We ran DFT-r2SCAN on CsCu6P2 [P4/mmm] and found that its density is 5.94 g/cm³, its energy above competing phases is 8 meV/atom, its cohesive energy is 3.61 eV/atom and its states at Fermi level is 0.33 per eV per atom.

When Ag2HgGeS4 (orthorhombic) is measured, the density is 5.629 g/cm³ (calculated from X-ray cell). We ran DFT-r2SCAN on Ag2HgGeS4 [Pc] and found that its density is 5.53 g/cm³, its energy above competing phases is -9 meV/atom and its cohesive energy is 3.04 eV/atom.

We ran DFT-r2SCAN on Ca5Tc6O24 [C2] and found that its density is 4.13 g/cm³, its energy above competing phases is 17 meV/atom, its cohesive energy is 5.46 eV/atom and its states at Fermi level is 0.22 per eV per atom.

We ran r2SCANh on Mg8Nb7O23(SO4)N [Pm] and found that its density is 3.78 g/cm³ and its energy above competing phases is 125 meV/atom.

We ran r2SCAN+rVV10 on TiMoN4H2 [Pm] and found that its density is 4.23 g/cm³, its energy above competing phases is 261 meV/atom and its cohesive energy is 4.95 eV/atom.

We ran DFT-r2SCAN on HfBe4C3 [R-3m] and found that its density is 6.28 g/cm³, its energy above competing phases is 45 meV/atom, its cohesive energy is 5.99 eV/atom and its states at Fermi level is 0.05 per eV per atom.

We ran DFT-r2SCAN on LiCu5Pt6O12 [P2/m] and found that its density is 9.93 g/cm³, its energy above competing phases is 44 meV/atom, its cohesive energy is 4.45 eV/atom and its states at Fermi level is 0.12 per eV per atom.

We ran DFT-r2SCAN on Nb3GaSi5 [C2] and found that its density is 6.07 g/cm³, its energy above competing phases is 26 meV/atom, its cohesive energy is 5.54 eV/atom and its states at Fermi level is 0.21 per eV per atom.

Experimentally, PbLu2S4 (phase not stated) has a density of 6.964 g/cm³ (orthorhombic, X-ray density). We ran r2SCAN+rVV10 on PbLu2S4 [Pnma] (no spin) and found that its density is 6.92 g/cm³ and its cohesive energy is 5.32 eV/atom.

Experimentally, PNF2 (cyclic tetramer, P21/c) has a density of 2.239 g/cm³. We ran r2SCAN+rVV10 on PNF2 [Cmc21] and found that its density is 2.61 g/cm³, its energy above competing phases is -82 meV/atom and its cohesive energy is 4.49 eV/atom.

When Ba2Nb2O5N [I4/mmm] is calculated with DFT-r2SCAN, the density is 6.66 g/cm³, the energy above competing phases is -3 meV/atom, the cohesive energy is 6.44 eV/atom and the states at Fermi level is 0.19 per eV per atom.

When LiMg2InF8 [P2/c] is calculated with DFT-r2SCAN, the density is 4.01 g/cm³, the energy above competing phases is 22 meV/atom and the cohesive energy is 4.57 eV/atom.

We ran DFT-r2SCAN on Ti6C5Sb [P-3m1] and found that its density is 5.53 g/cm³, its energy above competing phases is 25 meV/atom, its cohesive energy is 6.62 eV/atom and its states at Fermi level is 0.45 per eV per atom.

We ran DFT-r2SCAN on WMn4Ni8Cd8 [P4/m] and found that its density is 8.38 g/cm³, its energy above competing phases is 185 meV/atom, its cohesive energy is 3.12 eV/atom and its states at Fermi level is 0.37 per eV per atom.

When Na2Ba7Si2S7 [P21/m] is calculated with DFT-r2SCAN, the density is 3.71 g/cm³ and the cohesive energy is 4.44 eV/atom.

When PrErS3 [P21/m] is calculated with DFT-r2SCAN, the density is 5.80 g/cm³ and the energy above competing phases is -1 meV/atom.